Task: estimate the transition-state theory on rev-vdW-DF2//r²SCAN+rVV10 result for the etch step (*Si)3Si• + SF4(g) → (*Si)3SiF + SF3(g) (the dangling bond taking F from SF4) on H-terminated Si(111) (one H per surface Si atom) (simulation cell of 1.15 nm²) (remark: r2SCAN+rVV10 missed its lab check on barriers; semilocal DFT tends to lower or remove radicals' barriers).
Answer: log10 of the rate of passage through the TS in s⁻¹ per free site from the gas-phase reactant at 1 Torr and 250 °C 3.7, log10 of the rate of passage through the TS in s⁻¹ per free site from the gas-phase reactant at 1 Torr and 600 °C 3.1, log10 k (k in s⁻¹, reaction from the adsorbed state, 25 °C) 8.0, log10 k (k in s⁻¹, reaction from the adsorbed state, 250 °C) 10.2 and log10 k (k in s⁻¹, reaction from the adsorbed state, 600 °C) 11.4

Task: estimate the transition-state theory on ωB97M-V//r²SCAN+rVV10 result for the reaction O-InMe2* + O3 → O-InMe(CH2-OOOH)* (oxidant's insertion; following O-H* + InMe3 → O-InMe2* + CH4; the grafted In is bonded to one O and one OH of the surface) on silanol-terminated SiO₂(101) in the α-cristobalite structure, α_OH = 4.9 OH/nm² (single silanols only) (A = 1.63 nm² per surface cell) (remark: not checked against measurements; one determinant describes ozone poorly).
Answer: log rate (base 10, s⁻¹ per free site) with the gas at 1 Torr as the initial state, at 100 °C -6.3, log rate (base 10, s⁻¹ per free site) with the gas at 1 Torr as the initial state, at 200 °C -4.5, log rate (base 10, s⁻¹ per free site) with the gas at 1 Torr as the initial state, at 300 °C -3.3 and log rate (base 10, s⁻¹ per free site) with the gas at 1 Torr as the initial state, at 400 °C -2.4

Q: What does transition-state theory on HSE06-D3(BJ)//r²SCAN+rVV10 with a ωB97M-V cluster correction give for the reaction SiHCl3(g) → SiHCl2* + Cl* (dissociative adsorption) at the two atoms of one dimer (bare Ge and bare Ge) on pseudomorphic Si₀.₅Ge₀.₅(001)-2×1 on the Si lattice (−2.0% strain), with co-adsorbed H on sites surrounding the reaction site (A = 2.36 nm² per surface cell) (remark: r2SCAN+rVV10 missed its lab check on barriers; one random arrangement of the alloy)?
A: The log rate (base 10, s⁻¹ per free site) with the gas at 1 Torr as the initial state, at 400 °C is 0.4, the log rate (base 10, s⁻¹ per free site) with the gas at 1 Torr as the initial state, at 600 °C is 0.6, the log rate (base 10, s⁻¹ per free site) with the gas at 1 Torr as the initial state, at 800 °C is 0.7, the log rate (base 10, s⁻¹ per free site) with the gas at 1 Torr as the initial state, at 1000 °C is 0.9, the log10 of the surface reaction rate constant in s⁻¹, starting from the adsorbed state, at 400 °C is 7.2 and the log10 of the surface reaction rate constant in s⁻¹, starting from the adsorbed state, at 600 °C is 8.2.